First-principles data

Experimentally, AgBiTe2 (room-temperature phase, hexagonal) has a density of 8.3 g/cm³ (298 K, not thermodynamically stable, X-ray).
Q: What does r²SCAN give for AgBiTe2 (I-42d)?
A: The density is 6.192 g/cm³, the average nearest-neighbor distance is 2.866 Å, the a-axis length is 6.716 Å, the lattice constant c is 13.60 Å and the mean Bi-site bond distance (CN = 4) is 3.045 Å.

Q: What does r²SCAN give for cubic barium ruthenium oxide Ba2Ru2O7 (Fd-3m)?
A: The volume per atom is 13.8 Å3/atom.

Q: What does GGA-PBEsol give for hexagonal Hf4AuGeC2 (P-6m2)?
A: The average DOS within approximately ±0.2 eV of the Fermi level is 0.445 states/eV per atom, the shear modulus (VRH average) is 81.34 GPa, the polycrystalline Young's modulus (Hill) is 210.4 GPa, the C11 is 291.6 GPa, the C12 is 102.0 GPa and the C13 is 111.0 GPa.

Task: estimate the r²SCAN result for orthorhombic barium bismuth arsenide Ba3BiAs4 (Immm).
Answer: volume per atom 33.9 Å3/atom

Task: estimate the HSE result for orthorhombic ordered Cd0.5Zn0.5Se0.875Te0.125 (Pmm2) (+3% shear strain between [001] and [100]).
Answer: calculated E_g^dir 1.586 eV, strain energy E_s 2.167 meV/atom and τ_shear 0.862 GPa

Task: estimate the PET-OMat-S (machine-learned potential) result for tetragonal MnPd8 intermetallic (I4/mmm).
Answer: lowest zone-center optical phonon frequency (negative if imaginary) 111.2 cm^-1

Q: What does B3PW91 give for Ti2Pd2GaSb (Ama2)?
A: The calculated E_g^dir is 1.341 eV.

Task: estimate the GGA-PBEsol result for TaRu4Au (F-43m).
Answer: K_0 274 GPa

Q: What does HISS give for rhombohedral AgCu2In4 intermetallic (R-3m)?
A: The calculated energy gap is 0.00 eV.

Q: What does N12 give for orthorhombic europium bismuth antimonide Eu2BiSb2 (Immm)?
A: The average DOS within approximately ±0.2 eV of the Fermi level is 1.065 states/eV per atom, the spin polarization P close to the Fermi level is 65.05 % and the maximum site-projected spin moment is 6.614 Bohr magnetons.

Q: What does GGA-PBEsol give for tetragonal Nb2Pb intermetallic (I4/mmm)?
A: The lowest zone-center optical phonon frequency (negative if imaginary) is 136.8 cm^-1.

Q: What does PBEsol+SOC give for hexagonal UHg2 intermetallic (P6/mmm) (+3.6% biaxial strain in the (0001) plane, other dimensions held)?
A: The total magnetic moment per atom is 1.03 μB/atom.

Q: What does rev-vdW-DF2 give for orthorhombic BaCu2Bi4 intermetallic (Cmmm) (+0.8% biaxial strain in the (010) plane)?
A: The volume per atom is 28.4 Å3/atom.

Q: What does r²SCAN give for orthorhombic CsPbIBr2 (cesium lead iodide dibromide) (Cmc21)?
A: The hole conductivity effective mass (directional harmonic mean) is 0.825 mₑ.

Q: What does EAM (force field) give for orthorhombic CoPd5Ni6 intermetallic (Pmm2) (remark: without LO-TO splitting)?
A: The highest-frequency Γ mode without LO–TO splitting is 278 cm^-1.

Task: estimate the r²SCAN result for orthorhombic strontium titanium cobalt oxide Sr4TiCoO8 (Cmmm) (at 8 GPa) (remark: doubtful: the cells may be in different spin or electronic states, so their differences needn't come from the stated change).
Answer: volume per atom 12.4 Å3/atom